DFT results

formula & symmetry & case & functional & remark & result \\
\hline
Au$_5$Pd & R32 & - & PBEsol & - & softest optical mode frequency at q = 0 (negative if unstable) 45.57 cm⁻¹ \\
ordered CaHf$_{0.5}$Zr$_{0.5}$O$_3$ & C2/m & - & PBEsol & - & electron band mass 0.73 mₑ \\
SrRuRhAs$_2$ & I$\bar{4}$m2 & - & HSE06 & - & formation energy per atom -0.93 eV atom⁻¹ \\
BaMgOPo & P6$_3$mc & +3% biaxial (0001) strain at constant perpendicular cell length & HSE06 & without LO-TO splitting & top zone-centre optical mode 627 cm⁻¹ \\
YNiBi & P6$_3$/mmc & - & PBEsol & - & formation energy per atom -0.56 eV atom⁻¹ \\
ScInO$_3$ & R$\bar{3}$ & - & r2SCAN & - & softest optical mode frequency at q = 0 (negative if unstable) 143.3 cm⁻¹; isotropic average of the lattice thermal conductivity tensor at room temperature 11.66 W m⁻¹ K⁻¹; κ$_L$ perpendicular to c at room temperature 11.69 W m⁻¹ K⁻¹; κ$_{ph}$ ∥ c at room temperature 11.60 W m⁻¹ K⁻¹; isotopically pure lattice thermal conductivity κ$_{pure}$ at room temperature, averaged over x, y and z 11.67 W m⁻¹ K⁻¹ \\
monoclinic AgSr6N & C2/m & - & HSE06 & without LO-TO splitting & top zone-centre optical mode 270 cm⁻¹ \\
Zr2WSi6 & C222 & - & HSE06 & - & V/N 15.2 Å3/atom \\
Rb$_2$HfCl$_4$Br$_2$ & I4/m & - & DD-RSH-CAM & - & computed smallest valence-to-conduction band gap at the same k-point 7.094 eV \\
ZnSc$_2$SnN$_4$ & I$\bar{4}$ & at the lattice parameters of ZnAl$_2$SnN$_4$ & r2SCAN+D3(BJ) & - & mean high-frequency relative permittivity 6.122; polarization-averaged long-wavelength refractive index 2.474; n$_e$ − n$_o$ -0.014 \\
Ga$_2$S$_5$ & I4/m & - & HLE17 & doubtful & electron band mass 0.46 mₑ \\
VGe$_2$ & I4/mmm & - & SOGGA11 & without LO-TO splitting & top zone-centre optical mode 217 cm⁻¹ \\